Calculated properties

Formula & System & Method & Remark & Result \\
\hline
gaseous SeO2F2 & name: difluorodioxoselenium & r2SCAN-D4//ωB97X-D3(BJ) & not checked against measurements & vertical ionization energy 12.77 eV; adiabatic ionization energy 12.42 eV; vertical electron affinity 0.83 eV; anion vertical detachment energy 4.68 eV \\
gaseous CoF(CO) & name: carbonylfluorocobalt & PBE0-D3(BJ)//ωB97X-D3(BJ) & not checked against measurements & vertical ionization energy 9.39 eV; adiabatic ionization energy 8.86 eV; adiabatic electron affinity 1.44 eV \\
gaseous RuCl2(CO) & name: carbonyldichlororuthenium & ωB97M-V//ωB97X-D3(BJ) & not checked against measurements & vertical ionization energy 9.62 eV; vertical electron affinity 3.00 eV; adiabatic electron affinity 3.15 eV; anion vertical detachment energy 3.31 eV \\
gaseous Mo(O2CH) & name: (formato)molybdenum & ωB97M-V//ωB97X-D3(BJ) & not checked against measurements & vertical ionization energy 7.48 eV; adiabatic ionization energy 6.71 eV; vertical electron affinity 0.66 eV \\
gaseous CuCp(CNMe) & name: (cyclopentadienyl)(methyl isocyanide)copper & r2SCAN-D4//ωB97X-D3(BJ) & not checked against measurements & vertical ionization energy 7.04 eV; adiabatic ionization energy 6.97 eV \\
gaseous PH2(tBu) & name: (tert-butyl)phosphine & CCSD(T)//ωB97X-D3(BJ) & - & vertical ionization energy 9.30 eV \\
gaseous GeCl2(NH3) & name: amminedichlorogermanium & ωB97M-V//ωB97X-D3(BJ) & not checked against measurements & vertical ionization energy 9.27 eV; adiabatic ionization energy 8.68 eV; adiabatic electron affinity (the anion is in loosely held pieces) 0.84 eV; anion vertical detachment energy (the anion is in loosely held pieces) 1.89 eV \\
gaseous SiHF3 & name: trifluorosilane & PBE0-D3(BJ)//ωB97X-D3(BJ) & - & vertical ionization energy 14.09 eV; adiabatic ionization energy 12.69 eV \\
gaseous SiMe2(SiMe3) & name: dimethyl(trimethylsilyl)silicon & ωB97M-V//ωB97X-D3(BJ) & not checked against measurements & vertical ionization energy 6.75 eV; adiabatic ionization energy 5.94 eV; vertical electron affinity 0.53 eV; adiabatic electron affinity 1.19 eV; anion vertical detachment energy 1.72 eV \\
gaseous InH(NMe2)2 & name: bis(dimethylamido)hydridoindium & ωB97M-V//ωB97X-D3(BJ) & not checked against measurements & vertical ionization energy 7.60 eV; adiabatic ionization energy 7.14 eV; adiabatic electron affinity 0.58 eV; anion vertical detachment energy 1.63 eV \\
gaseous WO2(OMe) & name: methoxodioxotungsten & CCSD(T)//ωB97X-D3(BJ) & not checked against measurements & vertical ionization energy 9.22 eV; adiabatic ionization energy 8.67 eV; vertical electron affinity 1.85 eV; adiabatic electron affinity 2.10 eV; anion vertical detachment energy 2.20 eV \\
gaseous Ta(OEt) & name: ethoxotantalum & B2GP-PLYP-D3(BJ)//ωB97X-D3(BJ) & not checked against measurements; spin-contaminated & vertical ionization energy 6.44 eV; adiabatic electron affinity 0.25 eV; anion vertical detachment energy 0.37 eV \\
gaseous AlMe(NH2)2 & name: diamido(methyl)aluminium & ωB97M-V//ωB97X-D3(BJ) & - & vertical ionization energy 9.24 eV \\
gaseous GaMe3(NHMe2) & name: (dimethylamine)trimethylgallium & B2GP-PLYP-D3(BJ)//ωB97X-D3(BJ) & not checked against measurements & vertical ionization energy 8.67 eV; adiabatic ionization energy 7.61 eV \\
gaseous Ge(OH)(dmamp) & name: (1-dimethylamino-2-methyl-2-propoxo)(hydroxo)germanium & ωB97M-V//ωB97X-D3(BJ) & not checked against measurements & vertical ionization energy 8.26 eV; adiabatic ionization energy 7.58 eV \\
gaseous ReOBr & name: bromooxorhenium & B2GP-PLYP-D3(BJ)//ωB97X-D3(BJ) & not checked against measurements & vertical ionization energy 8.92 eV; adiabatic ionization energy 8.87 eV; adiabatic electron affinity 2.14 eV; anion vertical detachment energy 2.32 eV \\